Calculated properties

compound & case & theory & remark & result \\
\hline
MgAl$_{2}$C$_{2}$(10$\bar{1}$1)/Sr$_{2}$Si(001) heterojunction & - & r2SCAN+rVV10 with HSE06 band edges & - & band offset VBM(MgAl$_{2}$C$_{2}$) − VBM(Sr$_{2}$Si) -0.40 eV; band offset CBM(MgAl$_{2}$C$_{2}$) − CBM(Sr$_{2}$Si) 1.34 eV \\
Al0.5Ga0.5P/GaP on Al0.5Ga0.5P(001) & - & HSE06+SOC & - & band offset CBM(GaP) − CBM(Al$_{0.5}$Ga$_{0.5}$P) 0.263 eV; band offset VBM(Al$_{0.5}$Ga$_{0.5}$P) − VBM(GaP) -0.315 eV; calculated energy gap of Al$_{0.5}$Ga$_{0.5}$P 2.233 eV; calculated energy gap of GaP 2.182 eV \\
1T'-MoTe$_{2}$(001) on a Ga(111) substrate & - & r2SCAN+rVV10 & - & work of separation (WoS) 0.64 J m⁻²; closest atomic contact across the interface 2.73 Å; work function of MoTe$_{2}$ minus that of Ga 0.36 eV \\
GaAs on Ge(001) with Sb incorporated on Ge sites at the interface & 1.55×10¹⁴ per cm² & HSE06 hybrid DFT & - & energy on the substitutional site in the interior of Ge relative to the main interface site 0.09 eV; energy for Ge-site substitution in the third atomic layer of Ge with respect to the main interfacial site 0.04 eV; solute energy relative to the main interface site (Ge site, second atomic layer on the Ge side) 0.00 eV \\
CdCl$_{2}$(0001) on a NaTmS$_{2}$(0001) substrate & - & r2SCAN+rVV10 & - & work of separation (WoS) 0.27 J m⁻²; closest atomic contact across the interface 3.06 Å; interface dipole potential 0.83 eV \\
TmMg(100) on a Nb$_{3}$Se$_{4}$(10$\bar{1}$0) substrate & - & r2SCAN+rVV10 & - & work of separation (WoS) 2.17 J m⁻²; closest atomic contact across the interface 2.68 Å; work function of TmMg minus that of Nb$_{3}$Se$_{4}$ -1.87 eV \\
interface of In$_{0.5625}$Al$_{0.1875}$Ga$_{0.25}$As with In$_{0.5625}$Ga$_{0.4375}$As$_{0.9375}$Sb$_{0.0625}$ on AlAs$_{0.4375}$Sb$_{0.5625}$(001) & - & HSE06+SOC & - & band offset CBM(In$_{0.5625}$Ga$_{0.4375}$As$_{0.9375}$Sb$_{0.0625}$) − CBM(In$_{0.5625}$Al$_{0.1875}$Ga$_{0.25}$As) -0.191 eV; band offset VBM(In$_{0.5625}$Al$_{0.1875}$Ga$_{0.25}$As) − VBM(In$_{0.5625}$Ga$_{0.4375}$As$_{0.9375}$Sb$_{0.0625}$) -0.138 eV; calculated energy gap of In$_{0.5625}$Al$_{0.1875}$Ga$_{0.25}$As 0.793 eV; calculated energy gap of In$_{0.5625}$Ga$_{0.4375}$As$_{0.9375}$Sb$_{0.0625}$ 0.464 eV \\
Ga(010)/1L GaS & - & r2SCAN+rVV10 with HSE06 band edges & this method failed a lab check: a barrier's change between two contacts, against spectra & n-type Schottky barrier height 0.864 eV; p-type Schottky barrier height 2.41 eV \\
Cs$_{2}$TeBr$_{6}$(100) on a SrBi$_{2}$Ta$_{2}$O$_{9}$(100) substrate & - & r2SCAN+rVV10 & - & work of separation (WoS) 0.30 J m⁻²; closest atomic contact across the interface 2.83 Å; interface dipole potential -1.71 eV \\
film of NbB$_{2}$ on ZnO(0001) & - & r2SCAN meta-GGA & - & interfacial energy σ -0.95 J m⁻² \\
PtTe$_{2}$/1L HfS$_{2}$ & - & r2SCAN+rVV10 with HSE06 band edges & this method failed a lab check: a barrier's change between two contacts, against spectra & n-type Schottky barrier height 0.247 eV; p-type Schottky barrier height 1.806 eV \\
Ti$_{9}$Se$_{2}$(010) on a V$_{2}$AlC(0001) substrate & - & r2SCAN+rVV10 & - & work of separation (WoS) 3.62 J m⁻²; closest atomic contact across the interface 2.47 Å; work function of Ti$_{9}$Se$_{2}$ minus that of V$_{2}$AlC -0.86 eV \\